Computed values

Task: estimate the r2SCAN result for Ag at the (10-12)[1-210] symmetric tilt grain boundary of hcp Ru (solute concentration at the boundary of 1 atom/0.69 nm²) (remark: not checked against measurements).
Answer: surface segregation energy from a substitutional site in bulk Ru, solute left at its as-cleaved site (negative if bound) -1.04 eV

Task: estimate the r2SCAN result for interfacial Cu in the Ru(0001)/N-TiN(111) coincidence interface (N-terminated TiN) (interfacial solute density of one atom per 1.01 nm², 16:13 surface cells in coincidence at 13.9°, TiN side strained by 0.3% and 0.3%) (remark: not checked against measurements; an idealized interface, with no sites tried inside the TiN).
Answer: solute segregation energy to the free TiN fracture surface relative to a substitutional site in bulk Ru (negative if bound) -1.00 eV